First-principles data

compound & symmetry & case & functional & result & expt. \\
\hline
AlGa₃As₄ & Cm & Cm-ordered, unlike-pair fraction 46% & GFN1-xTB (tight binding) & energy relative to the Pm order -1.472 meV/atom & - \\
AgNiMn₂ & P4/mmm & - & DFT (LDA) & net magnetic moment 1.95 μB/atom & - \\
CsCl-type CuSc & - & - & WC & theoretical band gap 0.00 eV & band gap 0 eV (CsCl type, a metal, no gap) \\
rock salt tungsten mononitride & - & - & r2SCAN+SOC & formation energy 0.33 eV/atom & WN (δ, WC-type, P-6m2): formation enthalpy -24.5 kJ/mol (298 K) \\